Cd2OTe in P3m1 | r2SCAN meta-GGA | calculated band gap 0.00 eV
Co2Pd2GeSi3 in Pm | DFT (PBEsol) | formation energy -0.58 eV per atom